## IrCo7 (space group Fm-3m), neutral Ir-on-Co antisite (next to 12 Co), 32-atom cell
r2SCAN results
DOS within ~0.4 eV of EF: 0.788 states/eV per atom
spin polarization near EF: -64.17 %
highest spin magnetic moment among all atomic sites: 2.051 μ_B

## Cr4InAlC2 (space group P-6m2)
HSE06 results
remark: doubtful: a missing or small moment may come from starting with too little spin, or none
DOS within ~0.4 eV of EF: 0.372 states/eV per atom

## MoPdPt6 (space group P4/mmm, No. 123), neutral vacant molybdenum site (Va_Mo), supercell of 32 atoms
HSE03 results
DOS within ~0.4 eV of EF: 0.838 states/eV per atom

## Ti3TaN (space group Pm-3m), neutral N vacancy, 40-atom cell
HSE06 results
DOS within ~0.4 eV of EF: 0.479 states/eV per atom

## PdSr2 (001) surface (space group Pnma, No. 62), t_film = 4.8 Å
r2SCAN results
DOS within ~0.4 eV of EF: 0.730 states/eV per atom

## B2CS3Zr6 (space group P-1, No. 2), chlorine on the sulfur site (Cl_S) (site 1 of 2), sublattice concentration 1/9
HSE06 results
DOS within ~0.4 eV of EF: 0.262 states/eV per atom

## CdGaPd6 (space group P-6m2, No. 187)
optB86b-vdW results
DOS within ~0.4 eV of EF: 0.911 states/eV per atom

## Zr6RhSn (space group Pm-3), neutral Rh vacancy, 32-atom cell
LDA results
DOS within ~0.4 eV of EF: 1.130 states/eV per atom

## A15 Cr3Ir, ruthenium on the chromium site (Ru_Cr), sublattice concentration 1/24
r2SCAN results
DOS within ~0.4 eV of EF: 1.227 states/eV per atom

## C2In3La9 (space group P-3m1, No. 164), neutral vacant indium site (Va_In) (site 2 of 2), supercell of 28 atoms
r2SCAN results
DOS within ~0.4 eV of EF: 0.857 states/eV per atom

## Au4CaGa3Sr2 (space group P-4m2, No. 115), neutral vacant strontium site (Va_Sr), supercell of 30 atoms
r2SCAN+SOC results
DOS within ~0.4 eV of EF: 0.457 states/eV per atom

## NbMoSi (space group P-62m), Mn substituting for Mo, 16.7% Mn
rSCAN results
DOS within ~0.4 eV of EF: 0.381 states/eV per atom

## ZnAl3 (space group C2/m), Cd substituting for Zn, 1 in 9
r2SCAN results
DOS within ~0.4 eV of EF: 0.352 states/eV per atom

## Ir2Ta (space group Pnma, No. 62)
PBEsol results
DOS within ~0.4 eV of EF: 0.558 states/eV per atom

## C3NbTa3V2 (space group Cm, No. 8), neutral vacant carbon site (Va_C) (next to 2 Nb, 3 Ta and 1 V), supercell of 27 atoms
rev-vdW-DF2 results
DOS within ~0.4 eV of EF: 0.572 states/eV per atom

## In2Ga13Al9N15P9 (space group P31m), close pair
HSE06 results
DOS within ~0.4 eV of EF: 0.047 states/eV per atom

## Hf3TiC2S2 (space group P3m1), N substituting for C (next to 3 Hf and 3 Ti), 1 in 8
HSE12 results
DOS within ~0.4 eV of EF: 0.195 states/eV per atom

## L10 AuCu (space group P4/mmm)
MVS results
DOS within ~0.4 eV of EF: 0.276 states/eV per atom

## Fe3S4Tl2 (space group C2/m, No. 12), neutral vacant thallium site (Va_Tl), supercell of 36 atoms
HSE06 results
DOS within ~0.4 eV of EF: 0.096 states/eV per atom
spin polarization near EF: -65.26 %
total spin moment per cell: 49 μ_B
highest spin magnetic moment among all atomic sites: 3.588 μ_B

## CaPt7Si2Sr2 (space group C2/m, No. 12), potassium on the strontium site (K_Sr), sublattice concentration 1/6
r2SCAN results
DOS within ~0.4 eV of EF: 0.320 states/eV per atom

## BaO6Ta4 (space group P4/mmm, No. 123)
PBEsol results
DOS within ~0.4 eV of EF: 0.205 states/eV per atom

## HfN4NbZr2 (space group P4/mmm, No. 123), sodium on the zirconium site (Na_Zr), sublattice concentration 1/8
r2SCAN results
DOS within ~0.4 eV of EF: 0.317 states/eV per atom

## Ta3WS7Se (space group Cm), neutral S interstitial, 36-atom cell
r2SCAN results
DOS within ~0.4 eV of EF: 0.473 states/eV per atom

## Ga5Zr3 (space group Cmcm, No. 63), lithium on the gallium site (Li_Ga) (site 1 of 3), sublattice concentration 1/20
r2SCAN results
DOS within ~0.4 eV of EF: 0.376 states/eV per atom

## Au3Cu2Pd22Y9 (space group P1, No. 1), close dopant pair
HSE06 results
DOS within ~0.4 eV of EF: 0.278 states/eV per atom

## WMoAl10 (space group P312), neutral Al vacancy (site 2 of 5), 36-atom cell
PBEsol results
remark: doubtful: the average over energy may be far from the value at the Fermi level itself, and can even change the other way
DOS within ~0.4 eV of EF: 0.328 states/eV per atom

## C3NbSiW (space group P3m1, No. 156), neutral antisite niobium on the silicon sublattice (Nb_Si), supercell of 24 atoms
r2SCAN results
remark: doubtful: the average over energy may be far from the value at the Fermi level itself, and can even change the other way
DOS within ~0.4 eV of EF: 0.383 states/eV per atom

## Hf3O2Zr (space group Imma, No. 74)
PBEsol results
DOS within ~0.4 eV of EF: 0.486 states/eV per atom
ω_max(Γ) of the simulation cell: 523.1 1/cm

## Si4Sn3 (space group C2/m, No. 12), neutral tin self-interstitial (Sn_i), supercell of 42 atoms
vdW-DF-cx results
remark: doubtful: the cell, or its vacuum, may be too small for this result
DOS within ~0.4 eV of EF: 0.152 states/eV per atom

## Mo2P3 (space group P-6m2, No. 187), tellurium on the phosphorus site (Te_P) (6-fold site), sublattice concentration 1/21
r2SCAN results
DOS within ~0.4 eV of EF: 0.273 states/eV per atom

## Co5Fe3Pt (space group Imm2, No. 44)
r2SCAN results
DOS within ~0.4 eV of EF: 0.804 states/eV per atom
spin polarization near EF: -67.89 %
highest spin magnetic moment among all atomic sites: 2.947 μ_B

## Al4As3Ga2N3 (space group P3m1, No. 156), neutral antisite arsenic on the nitrogen sublattice (As_N) (next to 4 Al), supercell of 36 atoms
r2SCAN results
DOS within ~0.4 eV of EF: 0.061 states/eV per atom